Simulation summary

According to PBEsol ΔSCF on r2SCAN geometries, a pair made of a vacancy on the Cd sublattice and a H interstitial in sphalerite-type CdTe (charge +1, atom: Te with 1 H at 1.67 Å and 3 Cd at 2.90 to 2.92 Å, 1.7 Å from the defect) (remark: such values missed their lab check, which had only other elements) has a core-level Te 3d binding-energy shift (relative to the perfect crystal) of 0.98 eV.